[DFT (PBE)] MoSn₃S₈ in R3̄m, (112̄0)-plane biaxial strain: -1.2%: lattice strain perpendicular to the (112̄0) planes = 0.785 %
[DFT (PBEsol)] Sn₅SiGe₆ in P3m1, (112̄0)-plane biaxial strain: +1%: lattice strain perpendicular to the (112̄0) planes = -0.854 %
[DFT (PBEsol)] TaWCo₆ in P6̄m2, (112̄0)-plane biaxial strain: +1.5%: lattice strain perpendicular to the (112̄0) planes = -1.027 %
[DFT (PBE)] La₅YO₉ in P3m1, (112̄0)-plane biaxial strain: +1.5%: lattice strain perpendicular to the (112̄0) planes = -1.514 %
[DFT (PBEsol)] CoCuSn₂ in P3̄m1, (112̄0)-plane biaxial strain: -1.6% (remark: doubtful): lattice strain perpendicular to the (112̄0) planes = 1.841 %
[DFT (PBE)] SiO₂ in P6₂22, (112̄0)-plane biaxial strain: -1.5%: lattice strain perpendicular to the (112̄0) planes = 1.565 %
[DFT (PBE)] Hg₂Zn₆S₇Se in P3m1, (112̄0)-plane biaxial strain: -1%: lattice strain perpendicular to the (112̄0) planes = 0.931 %
[DFT (PBEsol)] wurtzite AlSb, (112̄0)-plane biaxial strain: +0.5%: lattice strain perpendicular to the (112̄0) planes = -0.330 %
[DFT (PBE)] ScTaC₂ in P6₃/mmc, (112̄0)-plane biaxial strain: +1%: lattice strain perpendicular to the (112̄0) planes = -0.574 %
[DFT (PBE)] WMoRu₆ in P6̄m2, (112̄0)-plane biaxial strain: -3%: lattice strain perpendicular to the (112̄0) planes = 2.713 %
[DFT (PBEsol)] alpha-GeTe in R3m, -0.8% biaxial strain in the (11-20) plane: lattice strain perpendicular to the (112̄0) planes = 0.358 %
[DFT (PBE)] Hg₂Zn₂S₃Se in P3m1, (112̄0)-plane biaxial strain: +2.4%: lattice strain perpendicular to the (112̄0) planes = -2.235 %